Simulation summary

α-cristobalite SiO2(101) with 4.9 single silanols per nm², band of the Hf-O stretch of O bonded to C and Hf (the lower in wavenumber of 2 such; one mode per cell) at the reacting site after the step O-H* + Hf(OEt)4 → O-Hf(OEt)3* + EtOH, 1.6 nm² cell | DFT (PBEsol) (remark: such values missed their lab check in r2SCAN+rVV10; the product may have lower forms) | ν̃_harm 514 cm-1
bare a-InGaZnO4, band of the antisymmetric C-H stretch of CH3 bonded to Ga (2 modes per cell) at the reacting site before the step AlMe2* → AlMe* + Me* (earlier: AlMe3 monomer dissociates at its bond to Me), 1.2 nm² cell | DFT (PBEsol) (remark: such values missed their lab check in r2SCAN+rVV10; one small patch, and a learned potential made the glass) | intensity-weighted band centre (harmonic) 3064 cm-1